Computed values

jadarite LiNaHSiB3O8
functional: LDA
incompressibility: 62 GPa